r2SCAN meta-GGA run on ScCu4Al (F-43m, #216), substitutional zinc impurity at the aluminum site (Zn_{Al}), site fraction 1/4 finished: density of states within about 0.4 eV of the Fermi level = 0.334 states/eV per atom
vdW-DF3-opt2 run on In4Ga2N3As3 (P3m1, #156), substitutional cadmium impurity at the indium site (Cd_{In}) (site 4 of 4), site fraction 1/16 finished: density of states within about 0.4 eV of the Fermi level = 0.154 states/eV per atom
DFT (PBEsol) run on PdAu5In2 (Pbam, #55), neutral vacant gold site (Va_{Au}) (site 2 of 3), 32-atom supercell finished: density of states within about 0.4 eV of the Fermi level = 0.364 states/eV per atom
HISS run on Hf3Ta4NbC8 (P2/m, #10) finished: density of states within about 0.4 eV of the Fermi level = 0.213 states/eV per atom
r2SCAN+SOC run on HfZrNb2N4 (P3m1, #156), neutral vacant hafnium site (Va_{Hf}), 32-atom supercell finished: density of states within about 0.4 eV of the Fermi level = 0.303 states/eV per atom
r2SCAN meta-GGA run on WPt2 (Immm), Pb substituting for W, 1 in 9 finished: density of states within about 0.4 eV of the Fermi level = 0.497 states/eV per atom
DFT (PBEsol) run on CaNi2O5 (Pmmn, #59) finished: density of states within about 0.4 eV of the Fermi level = 0.535 states/eV per atom, spin polarisation near the Fermi level = -18.24 %, largest spin moment on one atom = 0.494 μB
HSE06 hybrid DFT run on NbW2Mo5 (I4/mmm, #139), neutral molybdenum-on-niobium antisite (Mo_{Nb}), 32-atom supercell finished: density of states within about 0.4 eV of the Fermi level = 0.388 states/eV per atom
HSE06 hybrid DFT run on RuIrNi2Al4 (R-3m), In substituting for Ir, 1 in 4 finished: density of states within about 0.4 eV of the Fermi level = 0.383 states/eV per atom
HSE06 hybrid DFT run on Pd6AuSn (P-6m2, #187) finished: density of states within about 0.4 eV of the Fermi level = 0.535 states/eV per atom
DFT (PBEsol) run on Ta6CoC3S6 (C2/m, #12) finished: density of states within about 0.4 eV of the Fermi level = 0.341 states/eV per atom, spin polarisation near the Fermi level = 3.09 %, largest spin moment on one atom = 0.962 μB
DFT-LDA run on Mn3PtNi4 (Cmmm, #65) finished: density of states within about 0.4 eV of the Fermi level = 1.175 states/eV per atom, spin polarisation near the Fermi level = 26.58 %, largest spin moment on one atom = 3.277 μB
DFT (PBEsol) run on UScS3 (Cmcm, #63), substitutional antimony impurity at the sulfur site (Sb_{S}) (site 1 of 2), 8.33% Sb doping finished: density of states within about 0.4 eV of the Fermi level = 1.297 states/eV per atom, spin polarisation near the Fermi level = 78.75 %, net spin moment of the cell = 9.302 μB, largest spin moment on one atom = 1.960 μB
DFT-LDA run on Sn3Ge3Si2 (R3m, #160) finished: density of states within about 0.4 eV of the Fermi level = 0.152 states/eV per atom
DFT (PBEsol) run on BaCaRuAlO6 (F-43m, #216) (remark: not the ground state) finished: density of states within about 0.4 eV of the Fermi level = 0.303 states/eV per atom, spin polarisation near the Fermi level = 8.21 %, shear modulus (Hill average) = 101.2 GPa, Young's modulus (Hill average) = 254.8 GPa, highest zone-centre vibration of the computed cell = 783.6 cm⁻¹, largest spin moment on one atom = 1.366 μB
r2SCAN+SOC run on Pd12In3Sn (P4/mmm) finished: density of states within about 0.4 eV of the Fermi level = 0.668 states/eV per atom
HSE06 hybrid DFT run on La2BiO2 (I4/mmm, #139), substitutional lutetium impurity at the bismuth site (Lu_{Bi}), site fraction 1/5 (remark: doubtful: a missing or small moment may come from starting with too little spin, or none) finished: density of states within about 0.4 eV of the Fermi level = 0.140 states/eV per atom
HSE12 run on FePd2Pt2 (Cm, #8) finished: density of states within about 0.4 eV of the Fermi level = 0.418 states/eV per atom, spin polarisation near the Fermi level = -47.33 %, largest spin moment on one atom = 3.776 μB
r2SCAN meta-GGA run on LaY2Pd9 (P4/mmm, #123), substitutional nickel impurity at the palladium site (Ni_{Pd}) (site 2 of 4), site fraction 1/18 finished: density of states within about 0.4 eV of the Fermi level = 0.353 states/eV per atom, spin polarisation near the Fermi level = -20.83 %
r2SCAN meta-GGA run on V15SiAl8C8 (P3m1) finished: density of states within about 0.4 eV of the Fermi level = 0.523 states/eV per atom
DFT (PBEsol) run on Ba3Ta4O12 (Im-3m, #229), substitutional antimony impurity at the tantalum site (Sb_{Ta}), site fraction 1/8 finished: density of states within about 0.4 eV of the Fermi level = 0.093 states/eV per atom
DFT (PBEsol) run on La2ScZrAs4 (P2/m, #10) finished: density of states within about 0.4 eV of the Fermi level = 0.296 states/eV per atom
r2SCAN meta-GGA run on Si2CGe (Cmm2, #35), neutral vacant germanium site (Va_{Ge}) (site 2 of 2), 32-atom supercell finished: density of states within about 0.4 eV of the Fermi level = 0.129 states/eV per atom
EV93 run on Ta4AlC3 MAX phase finished: density of states within about 0.4 eV of the Fermi level = 0.317 states/eV per atom
r2SCAN meta-GGA run on MnFe3N4 (I-42m, #121) finished: density of states within about 0.4 eV of the Fermi level = 0.714 states/eV per atom
DFT-LDA run on CsCl-type PdCu, substitutional molybdenum impurity at the palladium site (Mo_{Pd}), site fraction 1/16 finished: density of states within about 0.4 eV of the Fermi level = 0.703 states/eV per atom
r2SCAN meta-GGA run on MgHfPd2 (P63/mmc, #194) finished: density of states within about 0.4 eV of the Fermi level = 0.563 states/eV per atom
SOGGA run on Nb13Rh3 (Amm2, #38) finished: density of states within about 0.4 eV of the Fermi level = 0.849 states/eV per atom
HSEsol+SOC run on NbVP (P31m, #157), substitutional manganese impurity at the vanadium site (Mn_{V}), site fraction 1/9 finished: density of states within about 0.4 eV of the Fermi level = 0.344 states/eV per atom
r2SCAN+SOC run on PtPd6Cu (P4/mmm, #123) finished: density of states within about 0.4 eV of the Fermi level = 1.359 states/eV per atom
HSE06 hybrid DFT run on Y5ScNi2Zn4 (C2/m, #12) finished: density of states within about 0.4 eV of the Fermi level = 0.525 states/eV per atom
HSE06 hybrid DFT run on CsAgF3 (C2/m, #12) (remark: doubtful: the cells may be in different spin or electronic states, so their differences needn't come from the stated change) finished: density of states within about 0.4 eV of the Fermi level = 0.158 states/eV per atom